Computed values

We ran PBEsol on tetragonal molybdenum diboride (MoB2) (space group I41/amd, no. 141) and found that its near-Fermi-level density of states (DOS, window half-width ≈ 0.2 eV) is 0.424 states/eV per atom, its polycrystalline shear modulus in the Voigt-Reuss-Hill approximation is 175.9 GPa, its Young's modulus (Voigt–Reuss–Hill average) is 448.1 GPa, its second-order elastic constant C11 is 543.3 GPa, its second-order elastic constant C12 is 199.9 GPa and its second-order elastic constant C13 is 236.1 GPa. In experiments on MoB2 (phase not stated), the Young's modulus is 569 GPa.